DFT results

- amorphous SiO2 surface with an OH density of 4.1 nm⁻², reaction O-H* + HfCp(NMe2)3 → O-Hf(C5H5)(NMe2)2* + HNMe2 (HfCp(NMe2)3 = (cyclopentadienyl)tris(dimethylamido)hafnium) at a full inhibitor layer of 2,2,6,6-tetramethyl-3,5-heptanedione (enol) (bound by Hthd + OH* → C11H19O2* + H2O; 1.4 per nm²), 1.45 nm² cell, gas at 10 Pa: transition-state theory on optB88-vdW//r2SCAN+rVV10 (remark: not checked against measurements; one patch of a glass that a learned potential made; the reference layer relaxed to a lower form; the slab has a lower form; with estimated vibrations) Arrhenius activation energy of the reaction from the adsorbed state at 250 °C 1.39 eV, log10 of the rate constant from the adsorbed state in s⁻¹ at 250 °C -3.8, log10 k_r (reverse reaction, k_r in s⁻¹) at 250 °C 9.6, lg of the reactive collision probability at the surface at 250 °C -12.3
- amorphous Si3N4 functionalized with fluorine at 4.3 atoms/nm² and NH at 4.3 groups/nm², reaction BuSH → SBu* + H* (by S-H scission, opening one of the surface's Si-N bonds; BuSH = butanethiol), 1.16 nm² cell, gas at 10 Pa: transition-state theory on r2SCAN+rVV10 (remark: this method missed its lab check on sticking probabilities; its edge-sharing tetrahedra may be unusually reactive; one patch of a glass that a learned potential made; the slab has a lower form) Arrhenius activation energy of the reaction from the adsorbed state at 250 °C 0.90 eV, log10(A / s⁻¹) for the reaction from the adsorbed state at 250 °C 11.8, log10 of the rate constant from the adsorbed state in s⁻¹ at 250 °C 3.1, log10 k_r (reverse reaction, k_r in s⁻¹) at 250 °C 5.0, log10(r_fwd / s⁻¹) per site at 250 °C, reverse reaction neglected -3.6